Calculated properties

Compound	Symmetry	Method	Remark	Energy relative to the composition-weighted average of Sn3Si2 and Sn3Ge2 in their Imma forms [meV atom⁻¹]
ordered Sn0.6Si0.2Ge0.2	No. 74	optB86b-vdW	doubtful: it includes the strain energy of another functional's geometry	6.748